DFT results

r2SCAN+rVV10 predicts that fluorinated anatase TiO2(001), with 4.7 terminal F per nm² (remark: the real surface's reconstruction is left out; a thin slab's edges, which may be those of its other face) has a valence band maximum relative to the vacuum level of -8.92 eV and a conduction band minimum relative to the vacuum level of -6.04 eV.

optB88-vdW//r2SCAN+rVV10 predicts that the reaction O-H* + HfCl4 → O-HfCl3* + HCl at a full inhibitor layer of iodoethane (bound by EtI → C2H5* + I*; 1.7 per nm²) on amorphous HfO₂ with 6.7 OH per 100 Å² of surface (1.19 nm² cell) (remark: not checked against measurements; one patch of a glass that a learned potential made) has a transition-state energy (relative to the separated reactants) of -0.58 eV, an activation barrier (from the adsorbed state) of 1.07 eV, a shift of the transition-state energy by the inhibitor (inhibited less uninhibited surface, each at its best site) of 0.91 eV, a reaction energy (from the separated reactants to the adsorbed products) of -0.79 eV and a reaction energy (from the separated reactants to the separated products) of -0.59 eV.